harmonic transition-state theory on r2SCAN+rVV10//rev-vdW-DF2 predicts that Al(CH3)Cl2* → AlCl2* + CH3* on W(110) (remark: the same calculation in rev-vdW-DF2 missed its lab check on barriers; no saddle, as the path falls straight to the products) has a log10 of the forward rate constant in s⁻¹ at 200 °C of 9.7, a log10 of the forward rate constant in s⁻¹ at 300 °C of 10.1, a log10 of the forward rate constant in s⁻¹ at 400 °C of 10.3 and a base-10 logarithm of the reactive sticking coefficient at 300 °C of 0.0.

scalar-relativistic r2SCAN gives the Sr + Ta system (two neutral atoms in free space) (lowest-lying state found, central collision (b = 0), energy in the centre-of-mass frame) (remark: not checked against measurements) a r_min(E = 300 eV) of 0.937 angstrom, a r_min(E = 1000 eV) of 0.692 angstrom and a r_min(E = 3000 eV) of 0.511 angstrom.

transition-state theory on optB88-vdW//r2SCAN+rVV10 predicts that the reaction Mo(NMe2)4 → Mo(NMe2)3* + NMe2* (Mo(NMe2)4 = tetrakis(dimethylamido)molybdenum) at a full inhibitor layer of bis(dimethylamino)dimethylsilane (bound by SiMe2(NMe2)2 → SiC6H17N2* + ½ H2; 2.0 per nm²) on bare Mo(110) slab (surface cell area 1.54 nm², p = 10 Pa) (remark: not checked against measurements; an unconfirmed saddle; its electronic state is in doubt; the inhibitors move aside, over an unknown barrier; with estimated vibrations) has a log10 of the rate constant from the adsorbed state in s⁻¹ at 250 °C of -9.2.

r2SCAN ΔSCF predicts that an In atom (neighbours O at 2.08, 2.13 and 2.26 Å; H at 1.69 Å; nearest metal Ga at 3.37 Å; 1.69 Å from the defect) at an O vacancy holding one H (charge -1; as H on metal; the missing O was bonded to 2 In and 1 Zn; nearest metals Zn at 1.7 Å, In at 1.7 Å, In at 2.3 Å, Zn at 3.2 Å and In at 3.3 Å) in InGaZnO4 (amorphous, low density, 5.53 g/cm³) (remark: not checked against measurements; a learned potential made the glass; metals trap two of the electrons, and in HSE06 such forms are almost never as stable as charge +1; without the cell's charged background, about 0.2 eV higher per unit of positive charge) has an In 3d core-level binding energy shift relative to the In average in the defect-free film of -0.06 eV.

DFT (r2SCAN) gives an In atom (bonded to 6 O; 3.30 Å from the defect) at an O vacancy (charge +2; the missing O was bonded to 4 In; nearest metals In at 2.5 Å, In at 2.6 Å, In at 2.6 Å, In at 2.8 Å and In at 3.3 Å) in amorphous-phase In2O3 (remark: not checked against measurements; a learned potential made the glass; without the cell's charged background, about 0.2 eV higher per unit of positive charge; with the core hole its sign may differ) an In 1s binding energy shift without final-state effects, relative to the In average in the defect-free film of -0.11 eV and an initial-state contribution to the In 1s binding energy shift, referenced to the same atom with no defect present of 0.15 eV.

DFT (r2SCAN) gives interstitial vanadium diffusion in hafnium(IV) oxide in Pca2_1 (path: the lowest for long-range travel along one line, charge +2) (remark: depends on the cell's size; not checked against measurements) a diffusion barrier of 2.96 eV and a pressure derivative of the migration barrier, dE_m/dP of -3.9 Å3.

DFT (r2SCAN) gives a Ga atom (bonded to 5 O at 1.81 to 2.06 Å) in non-crystalline In–Ga–Zn oxide with [In]:[Ga]:[Zn] = 3:1:2 (defect-free, melt-quenched sample 7) (remark: such values missed their lab check; a learned potential made the glass) a ⁷¹Ga quadrupole coupling constant (C_Q) of -13.0 MHz and a quadrupolar asymmetry of 0.58.

HSE06 ΔSCF on r2SCAN geometries gives Ga on Al's site next to O on N's site in wurtzite AlN in P63mc (charge +1, atom: Ga with 3 N at 1.90 to 1.91 Å and 1 O at 2.09 Å, part of the defect) (remark: such values missed their lab check, which had only other elements) a Ga 2p XPS chemical shift vs. Ga on the Al site (q = 0) of 1.19 eV.